{"formula": "ordered Sn0.25Ge0.5Si0.25O2", "sg": "Cmm2", "xc": "LDA", "electron effective mass [m_e]": 0.26}
{"formula": "LiZn3", "sg": "P6_3/mmc", "xc": "revPBE", "volume [Å³/atom]": 14.2}
{"formula": "HfNbCSi", "sg": "R3m", "xc": "LDA", "remark": "doubtful: it includes the strain energy of another functional's geometry", "formation energy [eV/atom]": -0.61}
{"formula": "HfZr2O6", "sg": "P-3m1", "case": "external pressure of 8 GPa", "xc": "HSE06@PBE", "theoretical band gap [eV]": 5.48}
{"formula": "GeSi2", "sg": "P-3m1", "xc": "Tersoff (force field)", "lowest optical phonon at the zone centre (negative if imaginary) [cm⁻¹]": 112.9}
{"formula": "Si8C3Ge5", "sg": "Cm", "xc": "PET-OMat-S (machine-learned potential)", "bulk modulus [GPa]": 90}
{"formula": "zirconium disulfide", "sg": "P2_1/c", "xc": "GFN1-xTB (tight binding)", "volume [Å³/atom]": 21.1}
{"formula": "In5GaSbBi5", "sg": "Pmm2", "xc": "PBE+D3(BJ)", "longest distance from Bi to its first shell of neighbours [Å]": 3.134}